{"compound": "AgCd3Nb3Ta3", "space_group": "Amm2", "method": "PET-MAD-S 1.6 (machine-learned potential)", "GH [GPa]": 50.28, "E_VRH [GPa]": 133.3, "highest zone-center phonon frequency of the computed cell [1/cm]": 189.6, "mixing energy relative to Ta6Cd3Ag and Nb6Cd3Ag in the Amm2 structure [meV atom⁻¹]": -5.001, "νH": 0.325, "longitudinal wave speed cL in a polycrystal [km s⁻¹]": 4.152}
{"compound": "SnZn2SiN4", "space_group": "Pm", "method": "PET-OMAD-S (machine-learned potential)", "GH [GPa]": 66.95, "E_VRH [GPa]": 173.6, "νH": 0.296, "longitudinal wave speed cL in a polycrystal [km s⁻¹]": 6.336, "aggregate shear-wave velocity VS [km s⁻¹]": 3.410, "Debye temperature from elastic constants [K]": 494.7}